Simulation summary

Formula	Symmetry	System	Theory	Remark	Result
subsurface interstitial B under the Pt(111) surface	-	2.1 B atoms/nm², most stable site 2.15 to 4.3 Å deep	r²SCAN+rVV10 on rescaled rev-vdW-DF2 geometries	the same calculation in rev-vdW-DF2 missed its lab check on pure metals	E_abs(B) vs. BH3(g) − 3/2 H2(g) (exothermic if < 0) -1.40 eV; energy referenced to boron adsorbed on the surface 0.30 eV
antipolar Pbca-ZrO2 with 6.25% of the host cations replaced by titanium	-	clamped to the polar phase's (001) plane at 0% biaxial strain, in its own lowest orientation, one quasi-random Zr30Ti2O64 cell	DFT (LDA)	not checked against measurements	smallest of the three pseudocubic lattice parameters 4.968 Å; intermediate pseudocubic lattice constant 4.995 Å; long-axis lattice parameter of the pseudocubic cell 5.201 Å
Rh	Fm-3m	open step along [11-2] on the (111) surface, unreconstructed, one layer high, from the vicinal (243) surface with terraces 8.0 Å wide	DFT-PBEsol	such dipoles came out smaller than the few measured ones	step-edge dipole p_step per unit cell along the step (positive if the work function drops) 0.373 D
pyridine adsorbed on chlorinated monoclinic HfO2(-111), with 2.3 terminal Cl and 6.9 bridging Cl per nm²	-	coverage 0.76 per nm², intact	r²SCAN+rVV10	not checked against measurements	E_ads (negative for stable adsorption) -0.47 eV
AlH3(N(CH3)3) adsorbed on Al-terminated θ-CuAl2(001) precovered with 2.2 acac per nm²	-	1.83 nm² cell, acac: acetylacetonate	optB88-vdW//rev-vdW-DF2	the same calculation in rev-vdW-DF2 missed its lab check on clean surfaces; the surface itself rearranges; the layer rearranges into a higher form than its reference, and a lower one may exist; the layer has a lower arrangement that the search missed	adsorption energy (negative values indicate binding) -1.55 eV
a Si dangling bond (backed by three C) with added O near the interface of SiO2 on the polar faces of 4H-SiC	-	0.8 Å into the 4H-SiC from interface 1, the Si face, (0001), of 4H-SiC against SiO2	DFT-r2SCAN	one site in one model; a metastable level in HSE06; a lower structure may be missing; the passivant also bonds to other atoms; the defect moves or rebonds away from this site; the same calculation in HSE06 missed its lab check	E(+1/0) − E_V in terms of the 4H-SiC valence band edge 0.18 eV
Mo((CH3)3CN)2(N(CH3)2) adsorbed on Mo(110)	-	-	r²SCAN+rVV10//rev-vdW-DF2	the same calculation in rev-vdW-DF2 missed its lab check	formation energy referenced to solid Mo and gas-phase CH4, NH3 and H2 4.91 eV
amorphous gallium-zinc oxide (1:5 Ga:Zn)	-	Zn atom (neighbours O at 1.87, 1.91 and 2.00 Å; nearest metal Zn at 2.87 Å; 4.93 Å from the defect) at an O vacancy holding one H (charge 0; as H on metal; the missing O was bonded to 4 Zn; nearest metals Zn at 1.8 Å, Zn at 1.8 Å, Zn at 2.2 Å, Zn at 2.7 Å and Zn at 3.3 Å)	LAK on r²SCAN geometries	not checked against measurements; a learned potential made the glass; it may ionize in a larger cell; the isotropic part lacks core polarization; this form is never the stable one in HSE06	Fermi contact term a_iso for ⁶⁷Zn 11.5 MHz; smallest-magnitude principal value of the ⁶⁷Zn hyperfine tensor 11.2 MHz; principal ⁶⁷Zn HFCC (middle in magnitude) 11.5 MHz; largest-magnitude principal value of the ⁶⁷Zn hyperfine tensor 11.9 MHz
the gas-phase reaction BiH2Cl → BiH2 + Cl	-	-	a collision-limit estimate on ωB97M(2)//PBE0-D3(BJ)	not checked against measurements	log10 of the upper-bound first-order rate constant (s⁻¹) in the high-pressure limit at 200 °C -16.4; log10 of the upper-bound first-order rate constant (s⁻¹) in the high-pressure limit at 300 °C -10.8; log10 of the upper-bound first-order rate constant (s⁻¹) in the high-pressure limit at 400 °C -6.8
clean Al(110) surface after uptake of 4.4 O atoms/nm²	-	reaction 1/2 O2(g) → O(surface), 0.90 nm² cell	r²SCAN+rVV10	this method missed its lab check; a rebuilt layer, which a real surface needn't reach	ΔE_r averaged over coverage from 0 to this value -4.56 eV; mean differential reaction energy over the coverage step from 2.2 per nm² to this coverage -4.77 eV
amorphous oxide with a metal composition of In:Ga:Zn = 3:1:2	-	O atom (bonded to 3 In and 1 Zn; to 2 In and 1 Zn without the defect; 3.31 Å from the defect) at interstitial H (charge +1; as a hydroxyl; nearest metals Zn at 2.2 Å, Ga at 2.5 Å, In at 2.6 Å, In at 2.9 Å and In at 2.9 Å)	LAK on r²SCAN geometries	such values missed their lab check; a learned potential made the glass	C_Q(¹⁷O) 1.49 MHz
SiH2I2 on amorphous SiO2 with 4.1 OH/nm²	-	coverage 0.69 per nm², intact	ωB97M-V//r²SCAN+rVV10	the same calculation in r2SCAN+rVV10 missed its lab check; one small patch, and a learned potential made the glass; the surface is metastable, as it has a lower form	E_ads (negative for stable adsorption) -0.75 eV
clean Co(0001) surface	-	reaction HfCl4 → HfCl3* + Cl* at a full inhibitor layer of butanethiol (bound by BuSH → C4H9S* + ½ H2; 6.1 per nm²), 1.47 nm² cell, gas at 10 Pa	transition-state theory on r²SCAN+rVV10	not checked against measurements; an inhibitor lifts off the surface, over an unknown barrier; from a constrained structure, not a true saddle; includes a rearrangement of the surface; the final products' energy is unknown; with estimated vibrations	log10(net TOF / s⁻¹) at 150 °C, without competing reactions -24.3; log10(net TOF / s⁻¹) at 250 °C, without competing reactions -19.8; log10(net TOF / s⁻¹) at 350 °C, without competing reactions -16.7
Σ27 (115)[1-10] symmetric tilt grain boundary in fluorite NiSi2	-	-	LAK + Landauer transport	the same calculation in r2SCAN missed its lab check on pure metals' clean boundaries	Sharvin-corrected specific resistance 4.48 fΩ m²; mean electron reflectance 69.4 %; ballistic Landauer conductance per unit area 0.1550 ×10¹⁵ S/m²
gaseous InMe2⁺	-	singlet, cation of: dimethylindium	ωB97X-D3(BJ)	-	q_Hirshfeld(In) 0.96 e; charge per CH3 ligand (Hirshfeld) 0.02 e
the aqueous cleavage of the Si-O bond of SiF3-OSi(CH3)3 (a cluster model of a silylated oxide or low-k film) by water	-	3 further explicit waters, in pure water, associative path	LC-ωPBE-D3(BJ)/SMD//B3LYP-D4	this method missed its lab check	ΔG_RC relative to isolated reactants (T = 25 °C) 26.0 kJ mol⁻¹; Gibbs energy of the first transition state relative to the separated reactants (2 Si-O bonds form, 25 °C) 69.9 kJ/mol; G(first intermediate, adduct) − G(separated reactants) at 25 °C 27.9 kJ mol⁻¹; ΔG(TS2, Si–O cleavage + H transfer) vs. separated reactants at 25 °C 44.1 kJ mol⁻¹; Gibbs free energy change from the separated reactants to the second intermediate, an adduct, at 25 °C 25.1 kJ mol⁻¹; G(TS3, H transfer) − G(isolated reactants) at 25 °C 26.6 kJ mol⁻¹
hafnium nitride (HfN)	Fm-3m	O trapped at a vacancy of Hf	RPBE on rescaled r²SCAN geometries	not checked against measurements; a site further from the vacancy may bind it more	common logarithm of the vacancy content per matrix atom that puts half of the O in O–vacancy complexes at 100 °C -2.7; common logarithm of the vacancy content per matrix atom that puts half of the O in O–vacancy complexes at 400 °C -2.0; common logarithm of the vacancy content per matrix atom that puts half of the O in O–vacancy complexes at 800 °C -1.7
non-polar orthorhombic (Pbcn) HfO2 with Sc on 6.25% of the cation sites and Nb on 6.25% of the cation sites	-	stress-free, one quasi-random Hf28Sc2Nb2O64 cell	r²SCAN+rVV10	-	effective number of nearest neighbors of O 2.9; average first-shell bond length of O 2.073 Å
gas-phase atomization of ZrF to Zr + F	-	-	B2GP-PLYP-D3(BJ)//ωB97X-D3(BJ)	not checked against measurements; a ground state's spin is unsure; spin-contaminated; an atom's spin-orbit lowering may be too small	0 K bond dissociation energy 6.30 eV
bond-breaking step that turns adsorbed AlH(CH3)I into adsorbed Al(CH3)I plus hydrogen adatom on Al/Sc-terminated Al3Sc(111)	-	-	rev-vdW-DF2	this method puts whole depositions too far uphill	reaction energy for separately adsorbed reactants and products -0.34 eV
wurtzite GaN	P63mc	K on Ga's site, net spin 0 μB at charge +2 and 1 μB at charge +1	DD-r²SCAN	the spin is unsure; may be a broken-symmetry spin state; such barriers missed their lab check, and real ones can be far lower	hole capture barrier E_b (classical, CCD, initial charge state q = +1) 0.00 eV; Marcus barrier for valence-band hole capture by the +1 charge state 0.00 eV
surface reaction SiCl2_ad → SiCl_ad + Cl_ad on Si-precovered, Si-terminated C54-TiSi2(111) (17.6 Si_ad nm⁻²)	-	1.36 nm² cell	optB88-vdW//rev-vdW-DF2	the same calculation in rev-vdW-DF2 missed its lab check on clean surfaces' barriers; the surface itself rearranges; the layer rearranges into a lower form than its reference; the layer has a lower arrangement that the search missed; the search may have missed a lower arrangement of the layer	activation energy (E_a) relative to the adsorbed reactant state 0.91 eV
*Nb(CH3O)4 → *Nb(CH3O)3 + *CH3O on the Si-terminated (10-12) facet of NbSi2	-	-	RPBE//rev-vdW-DF2	no saddle was found on the path; the top lies below the separated reactants or products	top of the proposed energy profile, referenced to the adsorbed reactant -0.07 eV
clean (110)-oriented NiAl surface	-	surface Ni atom (bonded to 6 Al and 4 Ni, and to Ga of the adsorbate; 0.2 Å below the adsorbate-free surface's top heavy atom; one of 2 alike) beside reacted GaEt3 (split into C4H10Ga (on Al and Ni) and C2H5 (on Al and Ni)), coverage 1.08 per nm²	RPBE ΔSCF on r²SCAN+rVV10 geometries	its lab check passed, but had no case like this; other products may be lower	Ni 2p3/2 BE (vs. E_F, one-point calibration to experiment) 852.79 eV; Ni 2p3/2 BE shift from the substrate signal -0.08 eV
Si_In in free-standing monolayer InSe	-	-	rev-vdW-DF2	depends on the cell's size; not checked against measurements	formation energy when neutral (from diamond-structure Si and solid In) 1.23 eV
tetragonal TiBaO3	-	W substituting for Ti, with the pure elements as reservoirs	r²SCAN with HSE06 band edges	the perfect host is probably unstable at 0 K; not checked against measurements	ΔH_f (E_F = E_VBM + E_g/2) 0.94 eV; stable charge state q at midgap E_F 2 e
CF3 precursor or reactant on a fluorinated α-Al2O3(0001) surface with 15.3 bridging fluorine atoms per nm²	-	coverage 0.73 per nm², intact	ωB97M-V//r²SCAN+rVV10	not checked against measurements	E_ads (negative for stable adsorption) -0.19 eV
Lu-doped polar orthorhombic ZrO2 (Pca2₁) with Lu on 6.25% of cation sites and charge-compensating vacancies on 1.56% of O sites	-	(111) film at 0% biaxial strain, one quasi-random Zr30Lu2O63 cell	DFT-r2SCAN	not checked against measurements	average clamped static dielectric constant 25.6; static relative permittivity ε_r along the film normal at constant strain 25.3; tr(ε_∞)/3 4.95; ε_a at fixed strain (static, long axis) 21.5; b-axis static k value at fixed strain 27.2; static k value along the polar c axis at fixed strain 28.3
Ru(C2H5)Cp(CO)2 adsorbed on Ru(10-15)	-	-	detailed balance with unit sticking on r²SCAN+rVV10//rev-vdW-DF2	the same calculation in rev-vdW-DF2 missed its lab check on binding energies	desorption rate constant at 200 °C, log10(k/s⁻¹) -23.8; desorption rate constant at 300 °C, log10(k/s⁻¹) -16.2; desorption rate constant at 400 °C, log10(k/s⁻¹) -11.0
H at the Σ13 (320)[001] symmetric tilt grain boundary in fcc Cu	-	substituting on the most compressed Cu site, one solute atom per 0.69 nm²	DFT-r2SCAN	this method missed its lab check; the solute relaxes over 1 Å off that site	segregation energy relative to an interstitial site in bulk Cu (negative = favorable segregation) -0.05 eV
pristine p(2×2)-reconstructed Si(100) with buckled dimers	-	N atom (in N2, which has no bond to the surface; bonded to N; one of 2 alike) of reacted N2O (split into N2 (with no bond to the surface) and O (on Si)), coverage 0.85 per nm²	HSE06 ΔSCF on r²SCAN+rVV10 geometries	not checked against measurements; other products may be lower; less sure, as electrons probably drifted into a level that the hole pulls down; a charge-transfer final state, so the main line may lie higher	N 1s binding energy shift relative to N bonded to N in gas-phase N2O -2.28 eV
intermetallic Li2MgPb	Fm-3m	-	r²SCAN + Boltzmann transport with electron-phonon scattering	this method missed its lab check	electron-phonon resistivity ρ_e-ph at T = 295 K 18.8 uOhm cm; electron mean free path λ at 295 K, from the ρλ product and the phonon-limited resistivity 10.2 nm